When the (111) surface of Mg5Ga3 (I4/mcm) is calculated with DFT (r2SCAN), the E_vac − EF is 3.82 eV.
When the (100) surface of tetragonal Mo5Si3 (I4/mcm) is calculated with DFT (r2SCAN), the E_vac − EF is 4.07 eV.
When the (013) surface of Nb3CN (Fddd) is calculated with DFT (r2SCAN), the E_vac − EF is 3.56 eV.
When the (0 1 0) face of NbTi2N4 (Cmmm, no. 65) is calculated with DFT-PBEsol, the E_vac − EF is 4.25 eV.